Computed values

AM05 run on Ca2AlGeAs (P-1), Pb substituting for As, 1 in 6 (remark: doubtful: it includes the strain energy of another functional's geometry) finished: ΔE_sub = 2.42 eV